Simulation summary

When CsSmS$_2$ [#194] is calculated with r2SCAN+rVV10, the d$_{NN}$(Sm–S) is 2.82 angstrom and the d$_{NN}$(Cs–S) is 3.47 angstrom.
We ran r²SCAN on Sc$_5$AgIn$_4$ [#123] and found that its calculated band gap is 0.00 eV.
We ran r2SCAN+U on Fe$_3$OF$_7$ [#9] and found that its Θ$_{CW}$ is -130 K.
When Sr2MnAlO6 [Fm-3m] is calculated with r2SCAN+U, the cell volume per atom is 11.0 Å3/atom.
We ran r²SCAN on HgThV$_2$O$_8$ [#119] and found that its hole effective mass in the ab plane is 7.6 m₀ and its m$_h$* (∥ c) is 9.0 m₀.
We ran r²SCAN on Y$_7$Zn$_3$ [#38] and found that its cell volume per atom is 26.7 Å3/atom.
When BaAgCrTe$_3$ [#11] is calculated with HSE06, the calculated direct band gap is 0.61 eV.
When Ba$_8$CuAu$_3$ [#166] is calculated with r2SCAN+rVV10, the modulus of rigidity (G) is 6.1 GPa, the modulus of elasticity in tension is 15.8 GPa, the lateral contraction ratio ν is 0.29, the density is 5.10 g/cm3, the modulus of hydrostatic compression is 12.3 GPa and the A$_U$ is 0.29.
When Mg$_3$NbPd$_4$ [#123] is calculated with r²SCAN, the V$_{zz}$(Nb) is -0.33 ×10²¹ V/m², the EFG asymmetry parameter η at the Nb site is 0.00, the size of the Nb NMR quadrupolar coupling C$_Q$ is 2.54 MHz and the highest pure quadrupole resonance frequency of niobium is 0.423 MHz.
We ran r2SCAN+rVV10 shifted to the HSE06 gap on KLaS4 [P4/nbm] and found that its ordinary refractive index at 589 nm is 2.53 and its refractive index along the c axis at 589 nm is 2.17.
We ran r2SCAN+rVV10 on GeV$_4$Te$_8$ [#216] and found that its density of states at the Fermi energy is 1.04 per eV per atom.
When La3Pt2Ga4 [C2/m] is calculated with r²SCAN, the abs. cross section per particle volume (small sphere in water, 400–700 nm) is 17 μm²/μm³ and the abs. cross section per particle volume (small sphere in water, 700–1350 nm) is 4.5 μm²/μm³.
When TlErSe$_2$ [#166] is calculated with r2SCAN+rVV10, the d$_{NN}$(Er–Se) is 2.84 angstrom and the d$_{NN}$(Tl–Se) is 3.28 angstrom.
We ran HSE06 on Ca5(PO4)3Br [P63/m] and found that its calculated band gap is 6.25 eV.
We ran r2SCAN+rVV10 on C$_{26}$H$_{26}$Cd$_2$N$_4$O$_{10}$ [#2] and found that its n-type DOS effective mass is 14 m₀, its effective conduction band density of states (300 K) is 1.4e+21 cm^-3, its energy offset of the second conduction band from the first is 0.14 eV, its effective mass of holes is 42 m₀, its hole effective mass parallel to the layers is 34 m₀ and its hole density-of-states effective mass is 18 m₀.
We ran r2SCAN+rVV10 on HfTiBi4 [I422] and found that its colour parameter L* is 81, its redness (a*) is 0.00, its b* is 0.00 and its colour coordinate C* (CIELAB) is 0.00.
We ran r2SCAN+rVV10 on CsGaSnS4 [P21/m] and found that its effective electron mass in the b direction is 0.88 m₀, its m$_e$*[100] is 1.2 m₀ and its effective electron mass along c* is 2.5 m₀.
We ran r2SCAN+rVV10 on TlTmS$_2$ [#166] and found that its average QTAIM atomic volume of Tl is 28.8 Å^3, its average QTAIM atomic volume of Tm is 14.3 Å^3 and its average QTAIM atomic volume of S is 28.2 Å^3.
When BaCaLaSbO$_6$ [#2] is calculated with r²SCAN, the n-type DOS effective mass is 0.70 m₀, the effective conduction band density of states (300 K) is 1.5e+19 cm^-3, the energy offset of the second conduction band from the first is 0.17 eV, the effective mass of holes is 3.3 m₀, the hole density-of-states effective mass is 5.8 m₀ and the effective valence band density of states (300 K) is 3.5e+20 cm^-3.
We ran r2SCAN+rVV10 on Y$_6$ZnSe$_4$ [#63] and found that its V$_{zz}$(Zn) is -0.93 ×10²¹ V/m², its EFG asymmetry parameter η at the Zn site is 0.71, its size of the Zn NMR quadrupolar coupling C$_Q$ is 2.74 MHz and its highest pure quadrupole resonance frequency of zinc is 0.760 MHz.
When Fe$_2$NiPt [#119] is calculated with r²SCAN, the volume magnetization μ$_{0M}$ is 1.68 T and the spin polarization at E$_F$ is -64 %. Experimentally, Fe2NiPt (L1_0, P4/mmm) has a saturation magnetisation of 1.66 T (film on MgO, nominal 25 at.% Ni, SQUID magnetometry).
When Hf$_3$C$_2$S [#194] is calculated with r²SCAN, the number of 5d electrons per hafnium atom in filled states is 2.9, the number of 2p electrons per carbon atom in filled states is 3.4, the centroid of the occupied C 2p PDOS (E$_F$ = 0) is -3.95 eV, the number of 3p electrons per sulfur atom in filled states is 4.6 and the centroid of the occupied S 3p PDOS (E$_F$ = 0) is -5.70 eV.
When Ca$_3$Rh$_2$(SeO$_3$)$_6$ [#167] is calculated with r²SCAN, the hole effective mass in the ab plane is 5.5 m₀ and the m$_h$* (∥ c) is 8.3 m₀.
When Rb2Y2US6 [C2/m] is calculated with HSE06, the calculated band gap is 2.85 eV.
We ran r²SCAN on La$_3$Al$_2$Sn$_2$ [#71] and found that its partial DOS of La 5d states at E$_F$ per eV and La atom is 0.63, its partial DOS of La 4f states at E$_F$ per eV and La atom is 0.049, its partial DOS of Al 3p states at E$_F$ per eV and Al atom is 0.23, its partial DOS of Sn 5s states at E$_F$ per eV and Sn atom is 0.008 and its partial DOS of Sn 5p states at E$_F$ per eV and Sn atom is 0.095.
We ran r²SCAN on Sc$_3$Rh$_4$Cu [#166] and found that its partial DOS of Sc 3d states at E$_F$ per eV and Sc atom is 0.22, its partial DOS of Rh 4d states at E$_F$ per eV and Rh atom is 0.37 and its partial DOS of Cu 3d states at E$_F$ per eV and Cu atom is 0.18.
When Cs$_4$NaHf$_3$H$_2$F$_{19}$ [#11] is calculated with r²SCAN, the average QTAIM atomic volume of Cs is 36.0 Å^3, the average QTAIM atomic volume of Na is 7.8 Å^3, the average QTAIM atomic volume of Hf is 9.4 Å^3, the average QTAIM atomic volume of H is 0.9 Å^3 and the average QTAIM atomic volume of F is 15.9 Å^3.
When C10H14N2O2S [P-1] is calculated with r2SCAN+rVV10, the effective mass of holes at an angle of 8° to [011] is 4.5 m₀ and the effective mass of holes at an angle of 25° to [1$\bar{1}$1] is 17 m₀.
We ran r²SCAN on Sr$_2$LaAg$_3$ [#65] and found that its worst-axis ρ$_{0λ}$ is 23.0 ×10⁻¹⁶ Ω m².
When FeNi3Rh [Cmcm] is calculated with r²SCAN, the plasma energy is 5.10 eV, the √⟨v_F²⟩ is 3.61 ×10⁵ m/s, the λ × ρ$_0$ is 8.96 ×10⁻¹⁶ Ω m², the lowest free-carrier plasma energy is 4.19 eV, the maximum Drude plasma frequency is 5.77 eV and the ρλ along the most favorable axis is 6.49 ×10⁻¹⁶ Ω m².
When La2Ni3CuSb4 [P-4m2] is calculated with r²SCAN, the V$_{zz}$(La) is 1.79 ×10²¹ V/m², the EFG asymmetry parameter η at the La site is 0.96, the size of the La NMR quadrupolar coupling C$_Q$ is 8.92 MHz, the highest pure quadrupole resonance frequency of lanthanum is 1.72 MHz, the V$_{zz}$(Cu) is -0.81 ×10²¹ V/m² and the EFG asymmetry parameter η at the Cu site is 0.00.
When ZrTiRu [#129] is calculated with r²SCAN, the electron population outside the atomic regions per formula unit is 0.08.